Calculated properties

1. SnGe2Se3 (space group P21/m): DFT-HSE06 computed band gap 0.45 eV
2. HgFe₂Cl₈ (space group No. 12): r2SCAN+U+rVV10 formation energy -0.91 eV/atom